First-principles data

With hybrid DFT (HSE06), we obtain for the (0001) facet of Zn4Al intermetallic [R-3m, no. 166] (film thickness 10.9 Å) a DOS near E_F (about ±0.2 eV) of 0.237 states/eV per atom.

Calculations on the (10-10) facet of Ti5In intermetallic [P-62m, no. 189] (film thickness 13.1 Å) with DFT (PBEsol) yield a theoretical energy gap of 0.00 eV.

With AM05, we obtain for RuRh7Pt4 [P-3m1] a formation energy per atom of 0.00 eV/atom.

With hybrid DFT (HSE06), we obtain for the lead zinc tin telluride Pb2ZnSnTe4 [P4/mmm, no. 123] a theoretical energy gap of 0.00 eV.

With PET-OMat-S+D3(BJ) (machine-learned potential), we obtain for a neutral In-on-Al antisite (site 4 of 5) in InAl5P2As4 [P1] (24-atom cell, from the pure elements) a ΔE_f of 0.62 eV.

With DFT (PBEsol), we obtain for RhPd3Ca2Ge2P2 [C2, no. 5] a DOS near E_F (about ±0.4 eV) of 0.538 states/eV per atom and an E_mix (ref. CaRh2GeP and CaPd2GeP, both I4mm) of 20.07 meV per atom.

Calculations on a neutral In vacancy (site 4 of 5) in Au3In5Sn [P3m1] (36-atom cell, from the pure elements) with MACE-MPA-0 (machine-learned potential) yield a ΔE_f of 0.72 eV.

With DFT (PBEsol), we obtain for BaSI [C2/m] a bulk modulus K of 23 GPa.

With rev-vdW-DF2, we obtain for Hf2TeS3Cl4 [Cm, no. 8] a mean atomic volume of 24.1 Å3/atom.

With PBE0, we obtain for the thorium thallium gold sulfide ThTlAuS3 [Cmcm, no. 63] an onset energy of strong light absorption (abs. coeff. 10/μm) of 3.664 eV, a 589 nm reflectivity of 23.96 %, a real part of the complex refractive index at 589 nm of 2.918, a 589 nm extinction coefficient of 0.000, a real part of the complex refractive index at 193 nm of 2.454 and a 193 nm extinction coefficient of 2.161.

Calculations on the strontium calcium copper oxide SrCaCu4O6 [Pmm2, no. 25] with DFT (LDA) (remark: doubtful: it includes the strain energy of another functional's geometry) yield an E_mix (ref. SrCu2O3 and CaCu2O3, both Pmmn) of 2.282 meV per atom.

Calculations on AlAsO4 [P21] with mBEEF yield a theoretical largest energy gap near the Fermi level of 4.930 eV and a theoretical energy separation between the highest filled and lowest empty states of 4.930 eV.

Calculations on Ti substituting for Pd in palladium boride Pd2B [Pnnm, no. 58] (sublattice concentration 1/16) with hybrid DFT (HSE06) yield an energy of substitution of 0.46 eV.

Calculations on a neutral N interstitial in MgAu6In intermetallic [P-6m2, no. 187] (24-atom cell, chemical potentials of the pure elements) with DFT (PBEsol) (remark: doubtful) yield a ΔE_f of 2.47 eV.

With DFT (r2SCAN), we obtain for Ni substituting for Pd (site 2 of 3) in Hf4RhPd3 intermetallic [Pm, no. 6] (sublattice concentration 1/12) a DOS near E_F (about ±0.4 eV) of 0.711 states/eV per atom.

With rSCAN, we obtain for a neutral Li interstitial in barium titanium iron oxide Ba3TiFe2O9 [P-3m1, no. 164] (calculated in a cell of 30 atoms) a total magnetic moment per cell of 17 μB and a maximum local spin moment of 3.561 μB.

Calculations on Mn6Cu5AuGa6 intermetallic [P-62m, no. 189] (pair in the middle configuration) with hybrid DFT (HSE06) (remark: doubtful: it includes the strain energy of another functional's geometry) yield a pair binding energy (negative = bound) of -0.010 eV.

With rVV10, we obtain for Ge2Sb4STe7 [Pm, no. 6] a formation energy per atom of -0.12 eV/atom.

Calculations on Ca2Cu3Ga intermetallic [P6_3/mmc, no. 194] with DFT (r2SCAN) yield an a of 5.355 Å and a c lattice constant of 8.541 Å.

With HSE12s, we obtain for neutral Hf on the Sc site (next to 12 Al and 4 Sc) in Sc3HfAl8 intermetallic [Cm, no. 8] (calculated in a cell of 36 atoms) a DOS near E_F (about ±0.4 eV) of 0.346 states/eV per atom.

Calculations on Cl substituting for O in spinel VMg2O4 (6.25% Cl substitution) with DFT (r2SCAN) yield a spin polarization near the Fermi level of 99.98 %, a total magnetic moment per cell of 5 μB and a maximum local spin moment of 1.504 μB.

With DFT (PBEsol), we obtain for Cl substituting for P (next to 4 Sc, 4 Ti and 1 Zr) in ScZrTi2P2 [I4mm] (1 in 10) an energy of substitution of 1.59 eV.

Calculations on the (010) surface of Ta4CN [C2/m] (9.3 Å film) with DFT (r2SCAN) yield a DOS near E_F (about ±0.2 eV) of 0.549 states/eV per atom.

With DFT (PBEsol), we obtain for Ga substituting for Hg in HgCdRbCsSb2 [P3m1, no. 156] (sublattice concentration 1/4) (remark: doubtful: this method may have relaxed the cell to another structure than the given one) an energy of substitution of 0.57 eV.

Calculations on Ba substituting for La in lanthanum yttrium lutetium oxide La2YLuO6 [P2_1/c, no. 14] (sublattice concentration 1/8) with DFT (PBEsol) yield an energy of substitution of 3.68 eV.

Calculations on Sr2Ag2In intermetallic [C2/c, no. 15] with TM yield a theoretical energy gap of 0.00 eV.

Calculations on the (101) facet of Pd4Ni intermetallic [I4/mmm, no. 139] (film thickness 8.1 Å) with vdW-DF-cx yield a DOS near E_F (about ±0.2 eV) of 1.978 states/eV per atom, a spin polarization near the Fermi level of -40.52 % and a maximum local spin moment of 0.920 μB.

With hybrid DFT (HSE06), we obtain for the scandium indium aluminum nitride ScInAl6N8 [C2/m, no. 12] (remark: doubtful: it includes the strain energy of another functional's geometry) a formation energy per atom of -1.18 eV/atom.

Calculations on TiTa intermetallic [Cmmm, no. 65] with DFT (PBEsol) yield a DOS near E_F (about ±0.2 eV) of 1.823 states/eV per atom.

With DFT (r2SCAN), we obtain for the neutral Zn vacancy in TiRuZn intermetallic [I4mm, no. 107] (27-atom cell, chemical potentials of the pure elements) a ΔE_f of 2.31 eV.

With rVV10, we obtain for the (110) facet of FeW3 intermetallic [Fm-3m, no. 225] (film thickness 4.4 Å) a work function φ of 4.90 eV.

With PBEsol+DMFT, we obtain for a slab cut parallel to the (11-20) plane of vanadium thallium fluoride VTlF2 (roughly 10 angstroms thick, using the ordered phase's crystallographic axes, outermost thallium atoms replaced by gallium) a long-time d-shell moment in the paramagnet (maximum over sites) of 2.986 μB and a largest instantaneous d-shell magnetic moment of 3.016 μB.